DFT results

low-cristobalite SiO₂(101) surface with 4.9 F per 100 Å², etch step (*O)SiF3 + FNO(g) → *ONO + SiF4(g) (FNO breaking the last Si-O back bond; once the site has reacted with 2 HF), 1.63 nm² cell by HSE06-D3(BJ)//r²SCAN+rVV10 with a CCSD(T) cluster correction (remark: r2SCAN+rVV10 missed its lab check on barriers; a lower path may exist) → forward barrier from the adsorbed state 0.75 eV, transition state energy E_TS referenced to the free reactants 0.30 eV, E(TS) − E(adsorbed products) 0.58 eV
a-InGaZnO₄ (cooling rate 3 K/ps), O atom (neighbours Zn at 1.95 Å (which has 4 O), In at 2.07 Å (5 O), In at 2.08 Å (4 O); 2.57 Å from the defect) at an O vacancy holding two H (charge 0; as two H on metals; the missing O was bonded to 2 In, 1 Ga and 1 Zn; nearest metals Ga at 1.7 Å, Zn at 2.0 Å, In at 2.2 Å, In at 2.6 Å and Zn at 3.3 Å) by r²SCAN (remark: such values missed their lab check; a learned potential made the glass) → ¹⁷O quadrupole coupling C_Q (eQV_zz/h) 6.19 MHz, EFG asymmetry parameter η 0.55
slab model of the orthorhombic Pca21 HfO₂ (110) surface (free-standing, 7 cation layers), polar axis c, bare by one-shot HSE06 on r²SCAN+rVV10 orbitals and geometries (remark: not checked against measurements) → surface energy per unit area (mean of both faces) 1.75 J m⁻², ΔE_tot w.r.t. the bulk P21/c phase 642.4 meV per cation, polymorph energy of the bulk from which the slab was cut, measured from the monoclinic (P21/c) bulk 71.9 meV per cation